{"compound": "RuIrO4", "space_group": "Cmmm", "method": "HSE", "volume per atom [A^3/atom]": 10.3}
{"compound": "ScGaAl2N4", "space_group": "P-42m", "method": "r²SCAN", "remark": "without LO-TO splitting", "highest Γ-point phonon frequency [cm-1]": 718}
{"compound": "Ba2WO5", "space_group": "C2/c", "method": "GGA-PBEsol", "formation energy per atom [eV/atom]": -2.71}
{"compound": "Li2GeSe3", "space_group": "Imm2", "method": "GGA-PBEsol", "softest optical mode frequency at q = 0 (negative if unstable) [cm-1]": 38.85}
{"compound": "Ti2VSi2", "space_group": "P4/mbm", "method": "GGA-PBEsol", "volume per atom [A^3/atom]": 14.2}
{"compound": "Ba2TiMnSe6", "space_group": "P-3m1", "system": "biaxially strained by +2.25% in the (0001) plane", "method": "r²SCAN+SOC", "remark": "not the ground state", "net magnetization [μB per atom]": 0.30}
{"compound": "Ca4SeTe3", "space_group": "Cmmm", "method": "r²SCAN", "volume per atom [A^3/atom]": 30.9}
{"compound": "GeSiC", "space_group": "P3m1", "system": "at 12 GPa", "method": "r²SCAN", "relative volume change [%]": -7.495}
{"compound": "NaRbO2", "space_group": "Imm2", "method": "DFT-LDA", "formation energy per atom [eV/atom]": -1.38}
{"compound": "NaAlAsH", "space_group": "P63mc", "method": "GGA-PBEsol", "C33 [GPa]": 41.54, "C44 [GPa]": 20.27, "Poisson's ratio (Voigt–Reuss–Hill average)": 0.223, "aggregate compressional wave velocity V_P [km s⁻¹]": 4.996, "v_t (polycrystal) [km s⁻¹]": 2.983, "Debye temperature from elastic constants [K]": 372.0}
{"compound": "AgInGa4S4Se4", "space_group": "P-42m", "method": "GGA-PBEsol", "remark": "doubtful", "ε(0)": 11.4}
{"compound": "Al2B2P3As", "space_group": "P3m1", "system": "shear strain of +1.5% between the [0001] and [11-20] directions", "method": "r²SCAN", "mean NN distance [angstrom]": 2.125, "d_min(B–first shell) [angstrom]": 1.985, "maximum distance from B to its first-shell neighbors [angstrom]": 2.150}
{"compound": "ScZrSnN", "space_group": "P-3m1", "method": "r²SCAN", "density of states within about 0.2 eV of the Fermi energy [states/eV per atom]": 0.329}
{"compound": "LaYPS", "space_group": "R3m", "method": "PET-OMAD-S (machine-learned potential)", "C44 [GPa]": 62.20, "Poisson's ratio (Voigt–Reuss–Hill average)": 0.311, "aggregate compressional wave velocity V_P [km s⁻¹]": 5.170, "v_t (polycrystal) [km s⁻¹]": 2.708, "Debye temperature from elastic constants [K]": 315.1}
{"compound": "LaTi2Ir2", "space_group": "Fmmm", "method": "GGA-PBEsol", "volume per atom [A^3/atom]": 19.5}
{"compound": "Pb2SeTe", "space_group": "P-6m2", "method": "PET-MAD-S 1.6 (machine-learned potential)", "formation energy per atom [eV/atom]": -0.44}